Computed values

When InZn2Sb2(11-20) (space group P-3m1) (4.3 Å thin film) is calculated with HSEsol+SOC (remark: doubtful), the vacuum work function is 4.77 eV.
We ran PBEsol on Rh2CsAs2(101) (space group I4/mmm) (7.7 Å thin film) and found that its vacuum work function is 3.92 eV.
We ran PBEsol on a (110)-oriented film of IrRuSc2 (thickness ≈ 9 Å) and found that its vacuum work function is 4.21 eV.
We ran LDA on AlPdMg4(100) (space group I422) (16.8 Å thin film) and found that its vacuum work function is 3.69 eV.
We ran r2SCAN+D3(BJ) on a 2D form of ordered CuS0.5Te0.5 (space group P4mm) (2 layers thick) (remark: doubtful) and found that its vacuum work function is 6.37 eV.
We ran OFR2 on Ni2HfTe3(001) (space group C2/m) (21.3 Å thin film) and found that its vacuum work function is 4.61 eV.
When Au2GeSb(11-20) (space group R-3m) (4.0 Å thin film) is calculated with r2SCAN (remark: doubtful), the vacuum work function is 4.39 eV.
When Au2Ba3Ge4(001) (space group C2/m) (9.0 Å thin film) is calculated with r2SCAN+SOC, the vacuum work function is 3.24 eV.
We ran PBEsol on Al2MgB6(10-10) (space group P6/mmm) (13.6 Å thin film) (remark: doubtful) and found that its vacuum work function is 5.09 eV.
We ran PBEsol on NiCoGe(110) (space group Pmc21) (10.0 Å thin film) and found that its vacuum work function is 4.77 eV.
When GaNiFe2(100) (space group I4/mmm) (6.9 Å thin film) is calculated with LDA, the vacuum work function is 4.50 eV.
When a (010)-oriented film of CuAl2 (roughly 8 Å in thickness, a {110} face of the cubic parent, outermost copper substituted with cobalt) is calculated with HISS+SOC, the vacuum work function is 4.29 eV.